## trigonal Cu2Al3 (P-3m1), 0.2 at.% excess Cu
PBEsol + transition-state theory with r2SCAN vibrations results
remark: the same calculation in r2SCAN missed its lab check on diffusion in compounds; a lower path may exist
E_a of Al net-transport diffusivity (not tracer) at 300 °C, ⊥ c: 1.17 eV
log10 D of Al (D in cm²/s, net transport, not tracer) at 100 °C, perpendicular to the c axis: -17.5
log10 D of Al (D in cm²/s, net transport, not tracer) at 300 °C, perpendicular to the c axis: -12.2
log10 D of Al (D in cm²/s, net transport, not tracer) at 400 °C, perpendicular to the c axis: -10.6

## cubic Al3Li (Pm-3m), 0.2 at.% excess Li
r2SCAN + transition-state theory with r2SCAN vibrations results
remark: this method missed its lab check on diffusion in compounds; a lower path may exist
local Arrhenius slope at 300 °C, as an activation energy, of the net-transport (not tracer) diffusivity of Al: 1.65 eV
log10 of the mass-transport (non-tracer) diffusion coefficient of Al in cm²/s at 100 °C: -23.6
log10 of the mass-transport (non-tracer) diffusion coefficient of Al in cm²/s at 300 °C: -16.0
log10 of the mass-transport (non-tracer) diffusion coefficient of Al in cm²/s at 400 °C: -13.8
frequency factor D_0 for net Al transport (not the tracer value): 0.03 cm²/s
ΔV* for Al diffusion (net transport, not tracer): 0.94 atomic volumes

## tetragonal Os2Al3 (I4/mmm), 0.2 at.% excess Al
PBEsol + transition-state theory with r2SCAN vibrations results
remark: the same calculation in r2SCAN missed its lab check on diffusion in compounds; uses lower magnetic states in which it wasn't relaxed; a lower path may exist
E_a of Al net-transport diffusivity (not tracer) at 300 °C, ⊥ c: 2.91 eV
log10 D of Al (D in cm²/s, net transport, not tracer) at 100 °C, perpendicular to the c axis: -45.7
log10 D of Al (D in cm²/s, net transport, not tracer) at 300 °C, perpendicular to the c axis: -32.1
log10 D of Al (D in cm²/s, net transport, not tracer) at 400 °C, perpendicular to the c axis: -28.3

## ZrAl (Cmcm), stoichiometric crystal
RPBE + transition-state theory with r2SCAN vibrations results
remark: the same calculation in r2SCAN missed its lab check on diffusion in compounds; a lower path may exist
-d ln D/d(1/k_BT) at 300 °C, D being the net-transport (not tracer) diffusivity of Al along a: 2.94 eV
log10 D_Al (cm²/s) at 100 °C, ∥ a, net transport, not tracer: -40.7
log10 D_Al (cm²/s) at 300 °C, ∥ a, net transport, not tracer: -26.8
log10 D_Al (cm²/s) at 400 °C, ∥ a, net transport, not tracer: -23.0

## monoclinic AuAl (P2_1/m), stoichiometric crystal, cell with β = 92°
r2SCAN + transition-state theory with r2SCAN vibrations results
remark: this method missed its lab check on diffusion in compounds; a lower path may exist
Arrhenius activation energy at 300 °C of the net-transport (not tracer) diffusivity of Al (across (001)): 1.68 eV
log10 of the net-transport (not tracer) diffusivity of Al in cm²/s at 100 °C (across (001)): -23.3
log10 of the net-transport (not tracer) diffusivity of Al in cm²/s at 300 °C (across (001)): -15.4
log10 of the net-transport (not tracer) diffusivity of Al in cm²/s at 400 °C (across (001)): -13.2
pre-exponential factor D_0 for net-transport (not tracer) diffusion of Al across (001): 0.2 cm²/s
activation volume of the net-transport (not tracer) diffusivity of Al (across (001)): 0.80 atomic volumes

## rhombohedral Al5Mo (R-3c), stoichiometric crystal
r2SCAN + transition-state theory with r2SCAN vibrations results
remark: this method missed its lab check on diffusion in compounds; a lower path may exist
E_a of Al net-transport diffusivity (not tracer) at 300 °C, ∥ c: 1.68 eV
log10 of the mass-transport (non-tracer) diffusion coefficient of Al along the c axis in cm²/s at 100 °C: -24.4
log10 of the mass-transport (non-tracer) diffusion coefficient of Al along the c axis in cm²/s at 300 °C: -16.5
log10 of the mass-transport (non-tracer) diffusion coefficient of Al along the c axis in cm²/s at 400 °C: -14.3
c-axis diffusion prefactor D_0 for net mass transport of Al (non-tracer): 0.02 cm²/s
activation volume ΔV* of the net-transport diffusion coefficient of Al along c (not the tracer coefficient): 0.86 atomic volumes

## orthorhombic Al3Ni (Pnma), 0.2 at.% excess Al
RPBE + transition-state theory with r2SCAN vibrations results
remark: the same calculation in r2SCAN missed its lab check on diffusion in compounds; leaves out a mechanism that could be faster; a lower path may exist
E_a of the net-transport (non-tracer) diffusivity of Al along b at 300 °C: 2.01 eV
log₁₀ of the b-axis Al diffusivity for net mass transport (not the tracer diffusivity) in cm²/s at 100 °C: -28.1
log₁₀ of the b-axis Al diffusivity for net mass transport (not the tracer diffusivity) in cm²/s at 300 °C: -18.9
log₁₀ of the b-axis Al diffusivity for net mass transport (not the tracer diffusivity) in cm²/s at 400 °C: -16.2

## tetragonal CuAl2 (I4/mcm), 0.2 at.% excess Cu
r2SCAN + transition-state theory with r2SCAN vibrations results
remark: this method missed its lab check on diffusion in compounds; a lower path may exist
E_a of Al net-transport diffusivity (not tracer) at 300 °C, ∥ c: 1.56 eV
log10 of the mass-transport (non-tracer) diffusion coefficient of Al along the c axis in cm²/s at 100 °C: -23.7
log10 of the mass-transport (non-tracer) diffusion coefficient of Al along the c axis in cm²/s at 300 °C: -16.3
log10 of the mass-transport (non-tracer) diffusion coefficient of Al along the c axis in cm²/s at 400 °C: -14.3
c-axis diffusion prefactor D_0 for net mass transport of Al (non-tracer): 0.003 cm²/s
activation volume ΔV* of the net-transport diffusion coefficient of Al along c (not the tracer coefficient): 1.07 atomic volumes

## monoclinic Al8Mo3 (C2/m), 0.2 at.% excess Mo, cell with β = 101°
r2SCAN + transition-state theory with r2SCAN vibrations results
remark: this method missed its lab check on diffusion in compounds; a lower path may exist
E_a of the net-transport (non-tracer) diffusivity of Al along b at 300 °C: 2.38 eV
log₁₀ of the b-axis Al diffusivity for net mass transport (not the tracer diffusivity) in cm²/s at 100 °C: -34.3
log₁₀ of the b-axis Al diffusivity for net mass transport (not the tracer diffusivity) in cm²/s at 300 °C: -23.3
log₁₀ of the b-axis Al diffusivity for net mass transport (not the tracer diffusivity) in cm²/s at 400 °C: -20.2
frequency factor D_0 of the aluminum net-transport diffusivity (not the tracer value), b-axis direction: 0.004 cm²/s
b-axis diffusion activation volume of Al for net transport, not tracer diffusion: 0.62 atomic volumes

## orthorhombic Ni5Al3 (Cmmm), 0.2 at.% excess Ni, with the a axis shorter than b
r2SCAN + transition-state theory with r2SCAN vibrations results
remark: this method missed its lab check on diffusion in compounds; a lower path may exist
E_a of the net-transport (non-tracer) diffusivity of Al along b at 300 °C: 3.41 eV
log₁₀ of the b-axis Al diffusivity for net mass transport (not the tracer diffusivity) in cm²/s at 100 °C: -47.2
log₁₀ of the b-axis Al diffusivity for net mass transport (not the tracer diffusivity) in cm²/s at 300 °C: -31.1
log₁₀ of the b-axis Al diffusivity for net mass transport (not the tracer diffusivity) in cm²/s at 400 °C: -26.7
frequency factor D_0 of the aluminum net-transport diffusivity (not the tracer value), b-axis direction: 0.06 cm²/s
b-axis diffusion activation volume of Al for net transport, not tracer diffusion: 0.80 atomic volumes

## monoclinic CuAl (C2/m), stoichiometric crystal, cell with β = 125°
r2SCAN + transition-state theory with r2SCAN vibrations results
remark: this method missed its lab check on diffusion in compounds; leaves out a mechanism that could be faster; a lower path may exist
E_a of the net-transport (non-tracer) diffusivity of Al along b at 300 °C: 1.80 eV
log₁₀ of the b-axis Al diffusivity for net mass transport (not the tracer diffusivity) in cm²/s at 100 °C: -25.3
log₁₀ of the b-axis Al diffusivity for net mass transport (not the tracer diffusivity) in cm²/s at 300 °C: -16.8
log₁₀ of the b-axis Al diffusivity for net mass transport (not the tracer diffusivity) in cm²/s at 400 °C: -14.5
frequency factor D_0 of the aluminum net-transport diffusivity (not the tracer value), b-axis direction: 0.1 cm²/s
b-axis diffusion activation volume of Al for net transport, not tracer diffusion: 0.23 atomic volumes

## orthorhombic Al2Ti (Cmmm), 0.2 at.% excess Ti, with the a axis shorter than b
r2SCAN + transition-state theory with r2SCAN vibrations results
remark: this method missed its lab check on diffusion in compounds; a lower path may exist
E_a of the net-transport (non-tracer) diffusivity of Al along b at 300 °C: 3.13 eV
log₁₀ of the b-axis Al diffusivity for net mass transport (not the tracer diffusivity) in cm²/s at 100 °C: -43.8
log₁₀ of the b-axis Al diffusivity for net mass transport (not the tracer diffusivity) in cm²/s at 300 °C: -29.0
log₁₀ of the b-axis Al diffusivity for net mass transport (not the tracer diffusivity) in cm²/s at 400 °C: -24.9
frequency factor D_0 of the aluminum net-transport diffusivity (not the tracer value), b-axis direction: 0.03 cm²/s
b-axis diffusion activation volume of Al for net transport, not tracer diffusion: 0.89 atomic volumes